formula	symmetry	system	method	remark	result
monoclinic HfO2	-	complex of a Ta atom occupying a Hf lattice site and a Zr atom occupying a Hf lattice site, charge 0, spin 1/2, about C1 symmetry, nucleus: Hf with 7 O at 2.04 to 2.25 Å, 3.42 Å from the atom with the most spin	HSE06	-	N↑ − N↓ in the atom's Voronoi cell 0.008 electrons; integrated s spin density inside the atomic PAW sphere 0.001 electrons; d-projected spin magnetization within the atom's PAW sphere 0.007 electrons
F/a-SiO2 at 4.1 F atoms nm⁻²	-	surface Si atom (bonded to 3 O and F, and to O of the adsorbate; 1.3 Å below the adsorbate-free surface's top heavy atom) beside intact adsorbed Hf(MeCp)2Me(OMe), adsorption density 0.69 nm⁻²	HSE06 ΔSCF on r²SCAN+rVV10 geometries	its lab check passed, but had no case like this; one small patch, and a learned potential made the glass; the surface is metastable, as it has a lower form; partly dissociated, with a bond stretched by over 18%	BE(Si 2p3/2) relative to E_vac of the surface prior to adsorption (single-line experimental calibration) 109.41 eV; ΔE_B(Si 2p3/2) relative to the substrate line -0.16 eV
hydroxylated wurtzite ZnO(10-10), with 3.0 terminal OH, 3.0 bridging OH and 3.0 H2O per nm²	-	surface O atom (bonded to H and Zn, and to Ga of the adsorbate; donating an H bond to O; level with the adsorbate-free surface's top heavy atom) beside the adsorbed product of the step O-H* + GaMe3 → O-GaMe2* + CH4, coverage 0.75 per nm²	r²SCAN+rVV10	the product may have lower forms	r(O-H) 0.99 Å; r(O-Zn) 1.95 Å; surface–adsorbate O–Ga bond length 1.91 Å; H···O distance of the donated hydrogen bond 1.78 Å
amorphous Ga-Zn oxide (Ga:Zn = 1:1)	-	O atom (bonded to 1 Ga and 3 Zn; 2.68 Å from the defect) at an O vacancy holding one H (charge +1; as H on metal; the missing O was bonded to 2 Ga and 1 Zn; nearest metals Ga at 1.6 Å, Ga at 2.0 Å, Zn at 2.5 Å, Zn at 3.1 Å and Zn at 3.3 Å)	HSE06 on r²SCAN geometries	such values missed their lab check; a learned potential made the glass; the sign means little, as η is near 1	¹⁷O quadrupolar coupling constant C_Q 2.58 MHz
gaseous B(vinyl)Cl2	-	name: dichloro(vinyl)borane	G0W0@ωB97X-D3(BJ)//ωB97X-D3(BJ)	-	ionization energy of occupied level 7, counted from the highest, degenerate levels grouped 14.2 eV; ionization energy of occupied level 8, counted from the highest, degenerate levels grouped 15.4 eV; ionization energy of occupied level 9, counted from the highest, degenerate levels grouped 16.4 eV; ionization energy of occupied level 10, counted from the highest, degenerate levels grouped 17.3 eV; ionization energy of occupied level 11, counted from the highest, degenerate levels grouped 20.0 eV
clean GaN(10-10), with one Mg atom in the nearest like top site that isn't bonded to the site	-	reaction NH3(g) → NH2* + H* (dissociative adsorption; NH2 goes to the Ga atom and H to the N atom) at two bonded surface atoms (bare Ga and bare N), 1.32 nm² cell	HSE06-D3(BJ)//r²SCAN+rVV10	not checked against measurements; the adsorbed state is at another site	adsorption energy before reaction (negative if bound) -1.58 eV
dissociation of SiCl2N(C(CH3)(NCH3))(CH3)* into SiClN(C(CH3)(NCH3))(CH3)* and Cl* on Co/Si-terminated CoSi2(110)	-	-	optB88-vdW//rev-vdW-DF2	the same calculation in rev-vdW-DF2 missed its lab check	E_TS − E_IS, with the adsorbed reactant as initial state 0.23 eV
the gas-phase protolysis AlCl3 + PH3 → Al(PH2)Cl2 + HCl	-	-	transition-state theory with Eckart tunneling on r²SCAN-D4//ωB97X-D3(BJ)	the same calculation in ωB97M-V missed its lab check on rates	log10 rate constant (cm3 molecule-1 s-1, 100 °C, high-P limit) -23.6; log10 rate constant (cm3 molecule-1 s-1, 200 °C, high-P limit) -21.3; log10 rate constant (cm3 molecule-1 s-1, 300 °C, high-P limit) -19.8; log10 rate constant (cm3 molecule-1 s-1, 400 °C, high-P limit) -18.7
Mo	Im-3m, no. 229	(100) cleavage with Sn replacing Mo atoms at the fracture plane, 2.52 Sn atoms/nm² (1 per 4 primitive surface cells), charge-neutral supercell, cleaved between atomic layers 1.58 Å apart	r2SCAN	not checked against measurements; r2SCAN probably overstates the clean faces' magnetism	relaxed cleavage energy (sum over both faces) 5.63 J/m²
InGaZnO4	P2/m, no. 10	complex of Zn on the Ga site and a vacant Ga site, ordered cation arrangement, net magnetization 2 μB (q = 0), 1 μB (q = -1)	r2SCAN	such values missed their lab check	relaxation energy in charge state 0, from the equilibrium geometry of charge state -1 0.72 eV; Huang–Rhys factor for lattice relaxation after the charge-state change -1 → 0, evaluated in charge state 0 23; effective harmonic phonon energy of the q = 0 potential energy curve in the 0/-1 configuration coordinate diagram 23 meV; relaxation energy in charge state -1, from the equilibrium geometry of charge state 0 1.36 eV; Huang–Rhys factor for lattice relaxation after the charge-state change 0 → -1, evaluated in charge state -1 38; effective harmonic phonon energy of the q = -1 potential energy curve in the 0/-1 configuration coordinate diagram 33 meV
NbAl3	I4/mmm, no. 139	Ru atom occupying a Nb lattice site, element-rich limits at μ_i = μ_i(pure element) or where a vacancy formation energy reaches zero, other compounds neglected	optB86b-vdW on r²SCAN geometries	not checked against measurements	Ru impurity formation energy in the Nb-rich limit, referenced to bulk Ru 0.62 eV; Ru impurity formation energy in the Al-rich limit, referenced to bulk Ru -1.06 eV
rearranged form of amorphous Al2O3 with F, then modified (O replaced by 2 F: 5.4 per nm²)	-	recoil ejection of AlF from the surface, kick along the outward normal to the group AlF as a whole with ligands that it shared with its neighbours, which has 1 Al-O, 3 Al-F and 1 F-Al bonds to the surface and whose Al lies 2.14 Å below the highest atom, 1.11 nm² cell at 0 K, one trajectory after a recoil of 13.33 eV, the departing fragment being the kicked atoms with any ligands that hung on them, less any that have broken away	r²SCAN molecular dynamics	a learned potential made the glass	E_kin,n of the outgoing fragment at 7.3 fs 11.27 eV; E_kin,n of the outgoing fragment at 14.97 fs 8.61 eV; E_kin,n of the outgoing fragment at 24.33 fs 6.07 eV; E_kin,n of the outgoing fragment at 35.51 fs 3.58 eV; E_kin,n of the outgoing fragment at 50.03 fs 1.83 eV; E_kin,n of the outgoing fragment at 70.38 fs 1.28 eV
one Se atom on free-standing graphene with a trivacancy	-	at the penetration transition state	r²SCAN+rVV10	bonds of the sheet break open	total magnetic moment 2 Bohr magnetons
reaction HfCl4(g) + 6 SiH2I2(g) → HfSi(s) + 3 SiI4(g) + 2 SiCl2(g) + 6 H2(g), per HfCl4 consumed	-	-	RPBE//rev-vdW-DF2	this method missed its lab check, putting depositions too far uphill	ΔE_el for the reaction 4.20 eV; Gibbs free energy of reaction at 200 °C and 1 bar partial pressure of each gas 2.19 eV; Gibbs free energy of reaction at 300 °C and 1 bar partial pressure of each gas 1.82 eV; Gibbs free energy of reaction at 400 °C and 1 bar partial pressure of each gas 1.44 eV
polar orthorhombic HfO2 (space group 29) with cation-site Lu at 6.25% and compensating O vacancies on 1.56% of the O sublattice	-	polar-phase (001) in-plane lattice, ε_∥ = 0%, this phase in its lowest-energy epitaxial orientation, single quasirandom Hf30Lu2O63 supercell	LDA	not checked against measurements	energy relative to the polar orthorhombic Pca2_1 film 0.0 meV per formula unit
m-ZrO2	-	complex of a Ge atom occupying a Zr lattice site and a Ge atom occupying a Zr lattice site, charge -1, spin 1/2, about C1 symmetry, nucleus: O with 1 Ge at 1.83 Å and 2 Zr at 2.11 to 2.18 Å, 1.83 Å from the atom with the most spin	HSE06	this charge is never the stable one	principal component of A(¹⁷O) with the smallest absolute value -39.9 MHz; ¹⁷O A-tensor eigenvalue of intermediate magnitude -40.4 MHz; largest-magnitude principal value of the ¹⁷O hyperfine tensor -74.2 MHz; core contribution to the ¹⁷O Fermi contact term 8.46 MHz
sinoite (Si2N2O)	-	Cu atom occupying a Si lattice site, spin magnetic moments of 3 and 2 μB in charge states 0 and -1, respectively	HSE06	such values missed their lab check	emission FWHM at 0 K for electron capture in charge state 0 0.58 eV
the reaction Si3H8* → SiH3SiH2* + SiH3* on Si-terminated Mo3Si(110) precovered with 8.9 Cl per nm²	-	1.35 nm² cell	r²SCAN+rVV10//rev-vdW-DF2	not checked against measurements; the layer rearranges into a higher form than its reference, and a lower one may exist	Δ_rE for separately adsorbed species 1.53 eV
Ni3Si	Pm-3m, no. 221	I at an interstitial site, ground-state site, I source gas: I2	RPBE on rescaled r²SCAN geometries	not checked against measurements; the lowest interstitial has a host atom off its site, which may take a high barrier to reach; the whole cell distorts with the interstitial, so it may depend much on the cell's size; the small cell strains the interstitial, raising its energy	solution energy E_sol excluding zero-point energy 7.18 eV; solution energy including r2SCAN zero-point energy 7.20 eV
gas-phase ligand-exchange reaction HfH3F + AlH3 → HfH4 + AlH2F	-	-	ωB97X-D3(BJ)	-	molar reaction entropy Δ_rS at T = 298 K and p = 1 bar -0.6 J/(mol K); zero-point energy difference (products minus reactants) -0.1 kJ/mol
Ru	P63/mmc	in shear on (10-11) along [-12-10], other stresses relaxed	r2SCAN	-	true shear stress at a shear strain of 1.4% 2.81 GPa; true shear stress at a shear strain of 3.5% 7.01 GPa; true shear stress at a shear strain of 7% 13.6 GPa; true shear stress at a shear strain of 10.5% 19.0 GPa
amorphous multicomponent oxide with In, Ga and Zn cations in a mole ratio of 1:4:1	-	O atom (bonded to 2 Ga and 1 Zn; 2.75 Å from the defect) at interstitial H (charge -1; as H on metal; nearest metals In at 1.7 Å, Ga at 2.6 Å, In at 2.7 Å, Ga at 2.8 Å and Zn at 2.8 Å)	HSE06 on r²SCAN geometries	such values missed their lab check; a learned potential made the glass; usually not the lowest form at this charge	¹⁷O quadrupolar coupling constant C_Q 5.64 MHz
adsorbate-free W(110)	-	surface W atom (bonded to 10 W, and to O and C of the adsorbate; 0.1 Å above the adsorbate-free surface's top heavy atom; one of 2 alike) beside intact adsorbed tricarbonyl(1,3-cyclohexadiene)ruthenium, adsorption density 0.88 nm⁻²	r²SCAN+rVV10	partly dissociated, with a bond stretched by over 18%	smallest bond length d(W–W) 2.72 Å; longest W-W bond distance 3.21 Å; surface–adsorbate W–O bond length 2.05 Å; surface–adsorbate W–C bond length 2.33 Å
amorphous In-Zn oxide (In:Zn = 1:3)	-	In atom (with a share of the trapped electrons; neighbours O at 2.03, 2.15 and 2.17 Å; nearest metal Zn at 2.50 Å; 1.77 Å from the defect) at an O vacancy with one H 3.4 Å away (charge -1; as H on metal; the missing O was bonded to 4 Zn; the metals nearest to the vacant site are In at 1.8 Å, Zn at 1.9 Å, Zn at 1.9 Å, Zn at 2.7 Å and Zn at 3.1 Å)	HSE06 ΔSCF on r²SCAN geometries	not checked against measurements; a learned potential made the glass; it may ionize in a larger cell; metals trap two of the electrons, and in HSE06 such forms are almost never as stable as charge +1; without the cell's charged background, about 0.2 eV higher per unit of positive charge	In 3d BE shift vs. mean In BE of the defect-free film -0.36 eV